compound, space group, system, method, remark, result
Ir interstitial in a-Si2N2O, -, "charge state 0, averaged over cells", DFT-r2SCAN, a learned potential made the glass, "atoms-in-molecules charge of Ir at the migration TS -0.10 e; total magnetisation at the diffusion saddle point 1 μB; d_min(Ir–X), X = any atom, migration saddle point 2.16 Å; elastic strain energy of the glass network at the migration transition state 2.23 eV"
Ir interstitial in a-La2Hf2O7, -, "charge state 0, averaged over cells", DFT-r2SCAN, a learned potential made the glass, Bader charge of Ir in the initial state of the migration -0.08 e; M_tot at the migration IS 1 μB; dNN(Ir) in the initial state of migration 1.98 Å; host strain energy at the start of the migration path 1.06 eV
Al3Ir, P63/mmc, Na3As prototype, DFT-r2SCAN, -, Bader charge of Ir on the site beside 11 Al -5.71 e; Bader charge of Al on the site beside 4 Ir and 7 Al 1.87 e; Bader charge of Al on the site beside 3 Ir and 6 Al 1.96 e
TiN, Fm-3m, iridium diffusing interstitially, DFT-r2SCAN, -, "Bader charge of Ir in the lowest-energy configuration 0.00 e; m_Ir, lowest-energy state 0 μB; relaxation volume Ω_rel of the lowest-energy state 26.6 Å³; closest Ir-N contact in the lowest-energy structure 1.95 Å; closest Ir-Ti contact in the lowest-energy structure 2.14 Å"
W2C, P-31m, "iridium-for-carbon substitution, lowest-energy inequivalent site", DFT-r2SCAN, -, "partial charge on iridium from Bader analysis -1.31 e; Ir site moment, m(Ir) 0 μB; V_rel 14.7 Å³; closest Ir-W contact 2.34 Å"
Ir interstitial in a-Ta3N5, -, "charge state +1, averaged over cells", DFT-r2SCAN, a learned potential made the glass, Bader charge of Ir in the initial state of the migration 0.54 e; M_tot at the migration IS 0.0 μB; dNN(Ir) in the initial state of migration 2.00 Å; host strain energy at the start of the migration path 2.33 eV
"Ir interstitial in hydrogenated amorphous silicon carbonitride (a-SiCN:H, 21 at.% H)", -, "charge state 0, averaged over cells", DFT-r2SCAN, the glass is a bond-switching model; charge or spin leaves the guest in some cells; the guest binds to a flaw of the glass in some cells, Bader charge of Ir in the initial state of the migration -1.39 e; M_tot at the migration IS 1 μB; dNN(Ir) in the initial state of migration 1.86 Å; host strain energy at the start of the migration path 3.62 eV
"p(2×2)-O/Ir(111) (0.25 ML, fcc hollow)", -, "surface Ir atom (bonded to 9 Ir, and to Cl and Mo of the adsorbate; 1.1 Å below the adsorbate-free surface's top heavy atom) beside reacted MoCl5 (split into Cl4Mo (on Ir and O) and Cl (on Ir)), adsorbed at a surface density of 0.98 × 10¹⁴ per cm²", r2SCAN on r2SCAN+rVV10 geometries, other products may be lower, "ground-state Bader charge of Ir 0.02 e; net Bader charge of the core-ionized iridium atom, core-hole charge included -0.13 e"
MoC, P-6m2, iridium diffusing interstitially, DFT-r2SCAN, -, q_Bader(Ir) at the transition state -0.44 e; magnetic moment of Ir at the transition state 0 μB; relaxation volume at the saddle point 22.5 Å³; minimum Ir-C distance at the transition state 2.01 Å; minimum Ir-Mo distance at the transition state 2.33 Å